gaseous LaCl2I⁺, doublet, cation of: dichloroiodolanthanum by ωB97X-D3(BJ) → harm. freq. (mode 1/6, ascending) 38 cm-1, harm. freq. (mode 2/6, ascending) 68 cm-1, harm. freq. (mode 3/6, ascending) 124 cm-1, harm. freq. (mode 4/6, ascending) 162 cm-1, harm. freq. (mode 5/6, ascending) 336 cm-1, harm. freq. (mode 6/6, ascending) 387 cm-1